Calculated properties

[HISS] B2 MnPd (Pm-3m), +1% biaxial strain in the (110) plane (remark: not the ground state): theoretical Eg = 0.00 eV; vs experiment: unstrained MnPd (P4/mmm): band gap = 0 eV (metallic, no gap)
[vdW-DF-cx] tetragonal Ti2Mo2N3 (I4/mmm): density of states within about 0.2 eV of the Fermi energy = 0.390 states/eV per atom
[DFT (PBEsol)] triclinic Bi2Sb4O8S (P-1) (remark: without LO-TO splitting): highest phonon wavenumber at q = 0 (without LO–TO splitting) = 668 1/cm
[hybrid DFT (HSE06)] tetragonal Ti3Pt3Ge2C (I-4m2): E_f = -0.51 eV/atom
[DFT (r2SCAN)] monoclinic CuAl5 (C2/m): length of lattice vector a = 4.862 angstrom, cell length b = 2.812 angstrom, length of lattice vector c = 13.25 angstrom, density ρ = 3.637 g/cm^3, mean nearest-neighbour distance = 2.693 angstrom, avg. distance from Cu to its 12 NNs = 2.694 angstrom
[CHGNet 0.3.0 (machine-learned potential)] BaPt2Zn2 (I4/mmm), at 3 GPa (remark: without LO-TO splitting): highest phonon wavenumber at q = 0 (without LO–TO splitting) = 141 1/cm
[LDA+U] CdZn3O4 (P-4m2): directional harmonic mean hole mass ⟨1/mh*⟩⁻¹ = 0.425 mₑ
[hybrid DFT (HSE06)] trigonal SrMgO2 (P3121), keeping the BaMgO2 lattice: wavenumber of the lowest-lying optical phonon at the Brillouin zone centre (negative if imaginary) = 57.75 1/cm
[r2SCAN+rVV10] FeCN2 (R-3m) (remark: doubtful: the run may have ended in a false, metastable or unconverged electronic or spin state): density of states within about 0.4 eV of the Fermi energy = 0.401 states/eV per atom
[DFT (PBEsol)] L12 TiAl3 (Pm-3m) (remark: without LO-TO splitting): highest phonon wavenumber at q = 0 (without LO–TO splitting) = 352 1/cm
[DFT (PBEsol)] cubic BaSrZnMoO6 (F-43m): E_f = -2.46 eV/atom
[PET-OMat-S (machine-learned potential)] Pb4Cd2S3Se3 (C2/m) (remark: without LO-TO splitting): highest phonon wavenumber at q = 0 (without LO–TO splitting) = 199 1/cm